BEEF-vdW on rescaled rev-vdW-DF2 geometries run on H substituting for one Mo atom in the outermost plane of stepped Mo(321), H relaxed to one side of the vacancy, including the energy of vacancy formation (remark: the same calculation in rev-vdW-DF2 missed its lab check on pure metals) finished: substitution energy (H taken from gaseous ½ H2, Mo returned to solid Mo) = -0.22 eV, segregation energy (from the like site 4.0 Å deep, negative if this site is favored) = -2.95 eV
rev-vdW-DF2 run on Ag-substituted C54-TiSi2(131) (one Ti site, 2.8 Å below the Si/Ti-terminated surface), indexed with a < b < c (remark: this method missed its lab check on pure metals) finished: substitution energy (Ag taken from solid Ag, Ti returned to solid Ti) = 3.21 eV, segregation energy (from the like site 4.6 Å deep, negative if this site is favored) = 0.20 eV
RPBE on rescaled rev-vdW-DF2 geometries run on Sc substituting for one Ni atom in the outermost layer of the ferromagnetic Ni(111) surface (remark: the same calculation in rev-vdW-DF2 missed its lab check on pure metals) finished: substitution energy (Sc taken from solid Sc, Ni returned to ferromagnetic solid Ni) = -1.60 eV, segregation energy (from the like site 4.0 Å deep, negative if this site is favored) = -0.75 eV
rev-vdW-DF2 run on Rh_Co defect 0.1 Å beneath the Co/Si-terminated (100) surface of CoSi (remark: this method missed its lab check on pure metals; the clean slab may be magnetic) finished: substitution energy (Rh taken from solid Rh, Co returned to ferromagnetic solid Co) = -0.73 eV